| compound | case | theory | remark | segregation energy relative to a substitutional site in bulk WSi2 (negative = favorable segregation) [eV] |
|---|---|---|---|---|
| Cu substituting for Si at the (114)[1-10] symmetric tilt grain boundary in C11b WSi2 | substituting for Si 2.6 Å from the boundary plane, one solute atom per 0.82 nm² | DFT-r2SCAN | not checked against measurements | -0.60 |